According to HSE06 ΔSCF on r²SCAN+rVV10 geometries, a B atom (in BClH2N; bonded to N and Cl, and to N of the surface) of the adsorbed product of the step N-BCl2* + NH3 → N-BCl(NH2)* + HCl (earlier: BCl3 binds at N-H and loses Cl as HCl) on β-Si3N4 (0001) with surface densities of 6.0 nm⁻² for NH2 and 6.0 nm⁻² for NH (adsorbate coverage of 0.67 per nm²) (remark: its lab check passed, but had no case like this; the product may have lower forms) has a B 1s core-level binding energy (CLBE, from the surface's pre-adsorption vacuum level, aligned to one measured peak) of 195.11 eV.

At the DFT-PBEsol level, an adsorbed Ru monomer on fully Cl-capped Si(111) (one Cl per topmost Si) (remark: the same calculation in r2SCAN+rVV10 missed its lab check on metal adatoms; the adatom is metastable, as it's lower once it enters or rearranges the surface; it lies within the top layers, so is no ordinary adatom) shows an adatom adsorption energy, E_ads = E(slab+atom) − E(slab) − E(atom) of -5.832 eV.

According to rev-vdW-DF2//r²SCAN+rVV10, atomic H adsorbed on fluorinated monoclinic HfO2(-111), with 18.3 F per nm² (0.76 adsorbates per nm²) (remark: not checked against measurements; the surface is metastable, as it has a lower form; a bond of the surface opens) has an energy of adsorption, negative when adsorption is favorable of -0.84 eV and an energy of adsorption from half an isolated H2 molecule of 1.59 eV.

At the r²SCAN+rVV10//rev-vdW-DF2 level, solid Ru(C14H16) (C14H16 has SMILES CC(CCc1ccc[cH-]1)c1ccc[cH-]1) (molecular crystal, space group P21/c, 4 formula units per primitive cell, hypothetical packing copied from the Fe analogue) (remark: the same calculation in rev-vdW-DF2 missed its lab check on differences between like compounds) shows a static sublimation energy without vibrational contributions of 111.2 kJ mol⁻¹ and a sublimation enthalpy at 298 K from the static energy with a −2RT correction of 106.2 kJ mol⁻¹.

According to transition-state theory on r²SCAN+rVV10, HfCl4 adsorbed on a full inhibitor layer of diethyl sulfide (bound by Et2S → C4H9S* + ½ H2; 2.7 per nm²), less one molecule per cell, on bare Cu(111) surface (1.48 nm² surface unit cell) (remark: not checked against measurements; with estimated vibrations) has an Arrhenius activation energy of molecular desorption at 250 °C of 1.52 eV, a log10 of the pre-exponential for desorption of the adsorbed molecule without reaction, in s⁻¹, at 250 °C of 16.8, a log10(k_des/s⁻¹) for molecular desorption at 150 °C of -1.3, a log10(k_des/s⁻¹) for molecular desorption at 250 °C of 2.2 and a log10(k_des/s⁻¹) for molecular desorption at 350 °C of 4.5.

According to DFT-r2SCAN, wurtzite AlN with Mg on 8.33% of the cation sites and Hf on 8.33% of the cation sites ((0001) film at -1% biaxial strain, one quasi-random Al40Mg4Hf4N48 cell, single domain) (remark: the same calculation in r2SCAN+rVV10 missed its lab check) has a piezoelectric modulus d33,f of a laterally clamped film along the surface normal of 4.91 pm/V.

According to DFT-PBEsol, bcc Mo Σ3 (111)[1-10] symmetric tilt grain boundary containing S solute (one impurity atom per 0.69 nm²) (remark: only its sign in r2SCAN was checked against measurements) has a Rice-Wang strengthening energy per solute atom (positive = strengthening, negative = embrittling), solute in its most stable site on either fracture surface of -1.82 eV.

According to ωB97M-V/SMD//B3LYP-D4, the wet-etch step in which H3PO4 in water breaks the In-Sb bond of the InSb cluster model In(OH)2(H2O)-SbH2 (explicit solvation by 3 further H2O, 1 mol dm⁻³ etchant, mechanism in which the metal first coordinates the new ligand) (remark: this method missed its lab check; the metal has fewer neighbors than in many solids, so may react far more easily than its film; the metal may hold too few waters; ωB97M-V's barriers on metals are below measured ones) has a gas-phase electronic contribution to the activation free energy at 25 °C of 163.3 kJ mol⁻¹, a contribution of implicit solvation to the free energy of activation at 25 °C of -28.1 kJ mol⁻¹, a ZPE correction to the activation free energy at 25 °C of -16.3 kJ mol⁻¹, a thermal enthalpy contribution to the Gibbs free energy of activation at 25 °C of -1.3 kJ mol⁻¹ and an entropic component of the activation free energy (−TΔS, 25 °C) of 3.6 kJ mol⁻¹.

According to ωB97M-V//ωB97X-D3(BJ), the gas-phase dissociative ionization e⁻ + Mo(NtBu) → Mo⁺ + NtBu + 2 e⁻ (remark: not checked against measurements; unsure, as CCSD(T) disagrees; a ground state's spin is unsure) has a thermochemical threshold at 0 K of 10.25 eV.

At the HSE06 on r²SCAN+rVV10 geometries level, a free-standing (001) film of 3 cation layers cut from β (C2/m) Ga2O3 (indexed on a 12.2 × 3.0 × 5.8 Å cell, bare) (remark: not checked against measurements; it may have no barrier to the lower form; only metastable) shows a specific surface energy (mean of both faces) of 1.52 J/m2, an energy relative to the bulk β (C2/m) phase of 591.2 meV per cation and an absolute vacuum-level difference between the two surfaces of 0.12 eV.

According to r²SCAN+rVV10, the reaction O-H* + SiH2(NEt2)2 → O-SiH2(NEt2)* + HNEt2 (SiH2(NEt2)2 = bis(diethylamino)silane) on amorphous SiO2 film surface with an areal OH density of 4.1/nm² (1.45 nm² surface unit cell) (remark: not checked against measurements; one patch of a glass that a learned potential made; the reference surface relaxed to a lower form; the slab has a lower form) has a reaction energy from the separated reactants to the adsorbed products of -1.38 eV, a ΔE, separated reactants → separated products of -0.92 eV and an E_des of the gaseous product of 0.46 eV.

At the DFT-r2SCAN level, a Zn atom (with a share of the trapped electrons; neighbours O at 1.92, 1.98 and 2.05 Å; nearest metal In at 2.58 Å; 2.47 Å from the defect) at interstitial H (charge -1; as a hydroxyl; nearest metals Zn at 2.4 Å, Zn at 2.5 Å, Ga at 2.5 Å, Ga at 2.8 Å and In at 3.2 Å) in non-crystalline In–Ga–Zn oxide with [In]:[Ga]:[Zn] = 1:1:4 (remark: such values missed their lab check; a learned potential made the glass; it may ionize in a larger cell; metals trap two of the electrons, and in HSE06 such forms are almost never as stable as charge +1; includes a lasting rearrangement of the glass) shows a ⁶⁷Zn quadrupolar coupling constant C_Q of 14.2 MHz and an asymmetry parameter of the nuclear quadrupole interaction of 0.64.

According to DFT-r2SCAN, B on C's site next to interstitial C in 4H-SiC (space group P63mc) (4H polytype, charge -1, Cs symmetry, atom: the defect's B, with 1 C and 2 Si as neighbours) has a largest eigenvalue of the on-site force-constant matrix (all other atoms held fixed) of 47.1 eV/Å², an on-site IFC (intermediate axis, other atoms fixed) of 27.8 eV/Å² and a self-force constant along the softest principal axis with the rest of the lattice frozen of 7.73 eV/Å².

According to CCSD(T) with measured sublimation enthalpies, the deposition of Ru(s) from RuF5(g) and 5/2 H2O(g), releasing 5/4 O2(g) and 5 HF(g) has a change in enthalpy on reaction, ΔH, at 298 K of 0.22 eV.

At the PBEsol ΔSCF on r²SCAN+rVV10 geometries level, a C atom (bonded to H and 2 C) of intact adsorbed acetylacetone (enol) on bare monoclinic ZrO2(-111) (coverage 0.75 per nm²) (remark: not checked against measurements; at best metastable, as a reacted form is lower) shows a C 1s BE shift (ref. C bound to H and 2 C in Hacac vapor) of -1.45 eV.

According to B2GP-PLYP-D3(BJ)//ωB97X-D3(BJ), the gas-phase dissociative electron attachment e⁻ + SnCl(NMe2)2 → SnCl(NMe2) + NMe2⁻ (remark: not checked against measurements) has a thermochemical threshold at 0 K of 0.19 eV.